DFT results

compound & space group & case & expt. & theory & remark & result \\
\hline
BaSrScFeO6 & F-43m & - & - & TM & - & net spin moment 0.30 μ_B/atom \\
Zn$_{3}$S$_{2}$Se & P6$_{3}$mc, hexagonal & P = 8 GPa & - & evGW0@r2SCAN & - & calculated minimum direct band gap 3.589 eV \\
C$_{4}$H$_{12}$F$_{4}$O$_{2}$Se$_{2}$Sn$_{2}$ & P-1, triclinic & P = 0.5 GPa & - & r2SCAN+D3(BJ) & - & first-shell O bond distance (max.) 1.715 Å; ΔV/V -3.362 % \\
scandium zinc oxide Sc$_{2}$Zn$_{2}$O$_{5}$ & P-3m1, trigonal & - & - & rev-vdW-DF2 & - & a-axis length 3.163 Å; unit-cell parameter c 12.00 Å; D$_{calc}$ 4.803 g/cm3; mean distance to the closest neighbouring atom 2.097 Å \\
B$_{6}$NP$_{5}$ & Pmm2, orthorhombic & - & - & TASK & - & direction-averaged hole mass m$_{h}$ (harmonic mean) 0.250 m_e; median optical transition energy E$_{med}$ 7.107 eV \\
ordered Sn$_{0.5}$Ge$_{0.5}$Se & Pmn2$_{1}$, orthorhombic & +0.5% [100] uniaxial strain & - & HSE06 hybrid DFT & - & calculated minimum direct band gap 1.350 eV \\
cadmium magnesium zinc sulfide CdMg$_{2}$ZnS$_{4}$ & P3m1, trigonal & ordering with P3m1 symmetry, 30% of pairs unlike & - & DFT (PBEsol) & - & volume per atom 22.2 Å^3/atom \\
Mo3S2Se4 & Cm & +2.25% biaxial strain in the (001) plane & - & r2SCAN+D3(BJ) & - & first-shell Se bond distance (max.) 2.540 Å; strain along the (001) plane normal -0.704 % \\
chromium ditelluride (CrTe$_{2}$) & Pnnm, orthorhombic & biaxial ε$_{∥}$ = -1%, (001) plane & - & OFR2 & not the ground state & average DOS within approximately ±0.2 eV of the Fermi level 0.469 states/eV per atom; largest local magnetic moment (spin contribution) 2.529 Bohr magnetons \\
niobium gallium germanide Nb$_{6}$GaGe & Pm-3, cubic & - & - & PBEsol+DMFT & - & largest screened d-shell local moment in the paramagnetic phase 0.151 Bohr magnetons; max. d-shell μ$_{inst}$ 1.732 Bohr magnetons; mass enhancement m*/m 1.123 \\
magnesium nickel telluride MgNi$_{2}$Te$_{3}$ & P6$_{3}$22, hexagonal & biaxial ε$_{∥}$ = -1.6%, (0001) plane & - & r2SCAN meta-GGA & - & volume per atom 20.7 Å^3/atom \\
cadmium iodide CdI$_{3}$ & C2, monoclinic & - & - & TASK & - & direction-averaged hole mass m$_{h}$ (harmonic mean) 1.401 m_e \\
scandium rhodium nickel boride ScRh$_{2}$NiB & P4/mmm, tetragonal & - & - & PBEsol+SOC & - & calculated E$_{gap}$ 0.00 eV \\
beta-cristobalite silicon dioxide & I-42d, tetragonal & - & SiO2 (amorphous): Poisson's ratio 0.17, longitudinal speed of sound 5970 m/s (293 K), Debye temperature 491 K (298 K, from elastic constants, from room-temperature elastic data); SiO2 (amorphous, fused silica): transverse speed of sound 3763 m/s & r2SCAN meta-GGA & - & elastic modulus C$_{33}$ 91.85 GPa; elastic modulus C$_{44}$ 23.18 GPa; ν$_{VRH}$ 0.063; longitudinal sound speed in the polycrystalline material 5.495 km s⁻¹; shear sound speed (polycrystalline) 3.753 km s⁻¹; θ$_{D}$^el 494.7 K \\
vanadium cobalt nickel silicide VCoNi$_{2}$Si$_{8}$ & R-3m, rhombohedral & P = 6 GPa & - & r2SCAN meta-GGA & - & volume per atom 12.9 Å^3/atom \\
Bi$_{2}$Sc$_{4}$PSe & P4/mmm, tetragonal & - & - & HISS & - & volume per atom 23.2 Å^3/atom \\